GGA-PBE gives the (010) surface of MgSn2O3 (space group P21/m) (4.0 Å film) an electron affinity (EA) of 2.77 eV. GGA-PBEsol predicts that a sheet of InSbSe2Te (remark: doubtful) has an electron affinity (EA) of 4.76 eV. r²SCAN predicts that the Zn₂SeS(112̄0) surface (space group P3m1) (3.9 Å thin film) has an electron affinity (EA) of 2.96 eV. HSE06@PBE predicts that a (11-20) film of CdHgTe2 (about 7 Å thick ({110} on the underlying cubic axes), with S for the outermost Te) has an electron affinity (EA) of 4.92 eV. HSE06@PBE gives the Na₃HF₂(001) surface (space group C2/m) (12.7 Å thin film) an electron affinity (EA) of 0.73 eV. WC gives a 2D form of WSTe (space group P6₃mc) (1 monolayer) (remark: doubtful) an electron affinity (EA) of 3.10 eV. LDA gives the GaB₂N₂As(010) surface (space group Cm) (9.1 Å thin film) (remark: doubtful: the cells may differ in a second way, such as a distortion that only some of them made, so their differences needn't come from the stated change) an electron affinity (EA) of 4.22 eV. r²SCAN predicts that the CuPt-ordered GaInP₂(112̄0) surface (8.0 Å thin film) has an electron affinity (EA) of 3.97 eV. PBE+D3(BJ) gives a 2D form of Sn₂TiZrS₈ (space group P2) (1 monolayer) an electron affinity (EA) of 5.72 eV. As measured, SnO (P4/nmm) has an electron affinity of 3.8 eV (printed film about 4 nm thick, UPS). r2SCAN+D3(BJ) gives a 2D form of tetragonal SnO (2L) an electron affinity (EA) of 3.45 eV. r2SCAN+D3(BJ) predicts that a 2D form of Ga₂SeS (space group P6₃mc) (2L) (remark: doubtful) has an electron affinity (EA) of 3.57 eV. Experimentally, AlN (wurtzite, P63mc) has an electron affinity of 1.9 eV (298 K). TPSS gives the (10-10) surface of wurtzite AlN (space group P63mc) (5.4 Å film) an electron affinity (EA) of 2.95 eV. LAK predicts that the aragonite-type SrCO₃(001) surface (12.6 Å thin film) has an electron affinity (EA) of 0.40 eV. PBE+D3(BJ) predicts that the (10-10) surface of Mg2ZnO3 (space group P-3m1) (7.8 Å film) has an electron affinity (EA) of 3.95 eV. GGA-PBEsol predicts that the ZnCdSeTe(112̄0) surface (space group R3m) (8.6 Å thin film) has an electron affinity (EA) of 3.99 eV. r2SCAN+rVV10 predicts that a 2D form of Ga₃SeS₂ (space group C2/m) (3L) has an electron affinity (EA) of 3.88 eV.